* amorphous 2:3:1 indium-gallium-zinc oxide, O atom (bonded to 1 In, 1 Ga and 1 Zn; 3.43 Å from the defect) at an O vacancy (charge 0; the missing O was bonded to 1 In and 2 Ga; nearest metals In at 1.3 Å, Ga at 1.8 Å, Ga at 2.4 Å, In at 3.3 Å and Zn at 3.5 Å): HSE06 on r2SCAN geometries (remark: such values missed their lab check; a learned potential made the glass) quadrupole coupling C_Q of ¹⁷O 4.84 MHz